## Al5Fe4W in P4/mmm
DFT-r2SCAN results
5d-projected electron count per W site in the occupied bands: 5.2
normalized first moment of the occupied W 5d projected density of states about E_F: -3.37 eV
3d-projected electron count per Fe site in the occupied bands: 6.8
normalized first moment of the occupied Fe 3d projected density of states about E_F: -2.88 eV
3p-projected electron count per Al site in the occupied bands: 2.4
normalized first moment of the occupied Al 3p projected density of states about E_F: -4.44 eV

## C18H12Cl2N2O4 in P-1
r2SCAN+rVV10 shifted to the HSE06 gap results
589 nm refractive index along an indicatrix axis inclined at 27° to a: 1.66
RI at 589 nm (14° from the c axis): 2.28
refractive index n at 38° from [010] (λ = 589 nm): 2.51

## AgAl3Ba2 in Cm
DFT-r2SCAN results
mean imaginary dielectric constant ε₂ due to interband transitions at wavelengths of 800 to 2500 nm: 26

## K3In2I5 in C2/m
r2SCAN+rVV10 results
ΔE(VB1–VB2): 0.69 eV

## paracelsian-type Ga2O8Si2Sr
DFT-r2SCAN results
band gap pressure coefficient: 33.8 meV/GPa
computed V(dE_g/dV): -2.55 eV
computed a_V (lowest direct gap): -2.55 eV
bulk modulus: 75.6 GPa

## Co3O8Sn in P63mc
r2SCAN+U results
absolute local spin moment on Co including SOC: 0.94 Bohr magnetons
total m_s (with SOC): 3.00 μB per formula unit

## C12H10BiBr3N2 in P-1
r2SCAN+rVV10 results
6s-projected electron count per Bi site in the occupied bands: 2.0
centre of gravity of the occupied Bi 6s states with respect to the top of the valence band: -9.09 eV
6p-projected electron count per Bi site in the occupied bands: 1.7
centre of gravity of the occupied Bi 6p states with respect to the top of the valence band: -2.95 eV
4p-projected electron count per Br site in the occupied bands: 5.5
centre of gravity of the occupied Br 4p states with respect to the top of the valence band: -1.30 eV

## CaLa5Zn3 in P63/mcm
DFT-r2SCAN results
nearest-neighbour bond length d(La–Zn): 3.04 Å
nearest-neighbour bond length d(Ca–Zn): 3.53 Å
NN La–La separation: 3.56 Å

## tetragonal strontium carbide
DFT-r2SCAN results
enthalpy of formation: -0.14 eV per atom
observed: formation enthalpy = -18 kcal/mol (298 K)

## Cl2S7Te in Pnma
DFT-HSE06 results
computed E_g: 3.00 eV

## Li3PtSc3O8 in R-3m
DFT-r2SCAN results
electron density-of-states effective mass: 1.9 m₀
N_c at room temperature: 6.4e+19 cm⁻³
splitting between the lowest and second-lowest conduction bands: 0.96 eV
hole effective mass m_p*: 3.5 m₀
hole density-of-states effective mass: 11 m₀
N_V (300 K): 9e+20 cm⁻³

## Mg15Zr in P-6m2
DFT-r2SCAN results
interband part of Im ε(ω) at a photon energy of 0.5 eV: 141
interband part of Im ε(ω) at a photon energy of 0.75 eV: 107
interband part of Im ε(ω) at a photon energy of 1 eV: 74
interband part of Im ε(ω) at a photon energy of 1.25 eV: 48
interband part of Im ε(ω) at a photon energy of 1.5 eV: 36
interband part of Im ε(ω) at a photon energy of 2 eV: 17

## TiMo in Cmmm
DFT-r2SCAN results
total magnetic moment per atom: 0.21 Bohr magnetons per atom

## SrNiSn2 in R-3m
DFT-r2SCAN results
nearest-neighbour bond length d(Ni–Sn): 2.64 Å
nearest-neighbour bond length d(Sr–Sn): 3.35 Å

## CsTlIBr in R3m
r2SCAN+rVV10 results
electron effective mass: 0.40 m₀

## CaCuLaTe3 in Cmcm
r2SCAN+rVV10 shifted to the HSE06 gap results
index of refraction for a-polarized light (589 nm): 3.35
b-axis refractive index at 589 nm: 3.55
refractive index along the c axis at 589 nm: 3.47

## Mo3Nb2Ta2 in R-3m
DFT-r2SCAN results
computed band gap with SOC: 0.00 eV

## Cs2F5NaOTi in I4mm
DFT-r2SCAN results
conduction-band effective mass parallel to the ab plane: 20 m₀

## Y8GaSe4S3 in R-3m
DFT-r2SCAN results
intensity reflection coefficient at 450 nm: 23 %
intensity reflection coefficient at 550 nm: 33 %
intensity reflection coefficient at 633 nm: 44 %
intensity reflection coefficient at 650 nm: 46 %

## KBa2PaSe5 in Immm
r2SCAN+rVV10 shifted to the HSE06 gap results
computed offset of the absorption onset above the band gap: 0.28 eV
direct optical absorption onset E_onset at 10 μm⁻¹: 2.63 eV
optical absorption coefficient for vertical transitions at a wavelength of 589 nm: 0.027 per μm
ideal solar cell efficiency for a 0.5 μm thick absorber with direct absorption only: 15.9 %

## Ca3Na2O6Pu in C2/m
DFT-r2SCAN results
average volume per atom: 13.7 A^3/atom

## LiSeH·H2O in C2/m
DFT-HSE06 results
computed minimum vertical gap between the valence and conduction bands: 4.59 eV
computed band gap with SOC: 4.56 eV

## TaNi6Zn in P-6m2
DFT-r2SCAN results
average volume per atom: 11.5 A^3/atom

## alpha-lithium oxide
DFT-r2SCAN results
average Bader volume of Li: 2.9 Å3
average Bader volume of O: 18.2 Å3